According to r2SCAN+rVV10, the (10-1) surface of Mn2TaS6 (space group C2/m) (ending in 2 S over 4 S) has a workfunction of 5.55 eV.

According to r2SCAN with HSE06 band edges, magnesium on the gallium site ($\mathrm{Mg_{Ga}}$) in Sr$_2$ScGaS$_5$ (space group Cmc2$_1$) has a PL FWHM (300 K, electron capture, initial charge 0) of 0.53 eV.